Simulation summary

AlBN2 (Imm2), +0.8% uniaxial strain along [010] by PBE+D3(BJ) → computed band-gap energy 2.32 eV
BePbF4 (Pnma) by HSE06@PBE → computed band-gap energy 6.63 eV